compound & space group & case & method & ionization energy [eV] \\
\hline
ordered SnSi1.5Ge1.5C & #160 & (11-20) face, 3.7 Å film & LDA & 4.76 \\